DFT results

the reaction CO2* → CO* + O* on Ir(111) precovered with 3.9 CO per nm² (1.03 nm² cell) was studied in RPBE//rev-vdW-DF2, where its reverse reaction barrier with respect to separately adsorbed products equals 1.31 eV, its transition-state energy relative to the gas-phase reactant equals 1.51 eV and its coverage-induced shift of the transition-state energy from its clean-surface value, both relative to the gas phase equals 0.42 eV.
Within RPBE//rev-vdW-DF2, the surface step Si3H8* + I* → SiH3SiH2SiH2* + HI* on the Si-terminated Mo3Si(110) surface carrying 5.9 preadsorbed I per nm² (simulation cell of 1.35 nm² in the surface plane) (remark: the layer rearranges into a higher form than its reference, and a lower one may exist) is found to have a reverse reaction barrier with respect to separately adsorbed products of 2.03 eV.
the decomposition of Si3H8* to SiH3SiH2* + SiH3* on Si-terminated NbSi2(10-12) with an overlayer of 13.7 Si atoms nm⁻² (simulation cell of 1.53 nm² in the surface plane) was studied in RPBE//rev-vdW-DF2 (remark: the layer has a lower arrangement that the search missed), where its reverse reaction barrier with respect to separately adsorbed products equals 2.22 eV and its transition-state energy relative to the gas-phase reactant equals 1.45 eV.
Within optB88-vdW//rev-vdW-DF2, the reaction Si3H8* → SiH3SiH2* + SiH3* on Ni/Si-terminated NiSi(111) precovered with 1.9 dmap per nm² (1.54 nm² cell, dmap: 1-dimethylamino-2-propoxide) (remark: the same calculation in rev-vdW-DF2 missed its lab check on clean surfaces' barriers; the layer has a lower arrangement that the search missed; getting through the layer probably has a higher barrier; only an estimate, as no saddle converged) is found to have a reverse reaction barrier with respect to separately adsorbed products of 1.94 eV and a transition-state energy relative to the gas-phase reactant of -0.06 eV.
the reaction SiH3CH3* → CH3* + SiH3* on Ni-terminated δ-Ni2Si(100) (axes b < a < c) precovered with 2.9 PF3 per nm² (1.05 nm² cell) was studied in r²SCAN+rVV10//rev-vdW-DF2 (remark: the same calculation in rev-vdW-DF2 missed its lab check on clean surfaces' barriers; the layer rearranges into a higher form than its reference, and a lower one may exist; the barrier may be too high, as the path starts above the reactants' lowest state), where its reverse reaction barrier with respect to separately adsorbed products equals 1.52 eV.
MoF6* dissociation to MoF5* + F* on F/Mo(110) with an initial coverage of 10.7 F atoms/nm² (simulation cell of 1.12 nm² in the surface plane) was studied in RPBE//rev-vdW-DF2 (remark: the layer rearranges into a higher form than its reference, and a lower one may exist; an adsorbed state may be short-lived; it may split as it lands; the layer has a lower arrangement that the search missed; DFT didn't follow the whole path), where its reverse reaction barrier with respect to separately adsorbed products equals 0.93 eV.
HCOOH* dissociation to CHOH* + O* on CH3/Ru(0001) with 5.9 CH3 species/nm² (simulation cell of 1.02 nm² in the surface plane) was studied in optB88-vdW//rev-vdW-DF2 (remark: the same calculation in rev-vdW-DF2 missed its lab check on clean surfaces' barriers; an adsorbed state may be short-lived), where its reverse reaction barrier with respect to separately adsorbed products equals 1.09 eV.